First-principles data

Task: estimate the PET-OMAD-S (machine-learned potential) result for CaIn<sub>2</sub>Te<sub>4</sub> (Cccm).
Answer: volume 33 Å³/atom

Task: estimate the LDA result for Cd<sub>3</sub>BiI<sub>3</sub> (Pm).
Answer: volume 38 Å³/atom

Task: estimate the vdW-DF-cx result for CaO2 (Immm) (at 5 GPa).
Answer: volume 12 Å³/atom

Task: estimate the GGA-PBEsol result for Al2Se5 (I4/m) (-2% uniaxial strain along [100]).
Answer: calculated smallest direct gap 1.834 eV